Simulation summary

formula  symmetry  theory  formation energy from the elements [eV/atom]  expt.
PrAs  No. 225  DFT-PBE  -1.5  formation enthalpy -73.4 kcal/mol, or -1.59 eV/atom (NaCl structure)
Rh2TiSn  I4/mmm  MACE-MPA-0 (a learned potential that was trained on PBE), at its own relaxed structure and not DFT's  -0.7  -